DFT results

Y$_{2}$SbSe (P4/mmm); r2SCAN+rVV10; net magnetic moment 0.00 μB per atom
Na$_{7}$Lu$_{8}$CuS$_{16}$ (Cm); DFT-HSE06; net magnetic moment 0.00 μB per atom